Calculated properties

Formula  Space group  Case  Method  Result
MoTaS2Te2  P3m1, trigonal  +0.8% biaxial strain in the (0001) plane  PBE+D3(BJ)  strain component in the direction normal to (0001) -0.262 %
In4NPAs2  R3m, rhombohedral  -  GFN1-xTB (tight binding)  volume 24.5 Å3/atom
PtS2  -  2D sheet  PBEsol  in-plane ⟨Y2D⟩ 81.47 N/m
Li2SbBiO6  R3, rhombohedral  -  PBEsol  volume 11.9 Å3/atom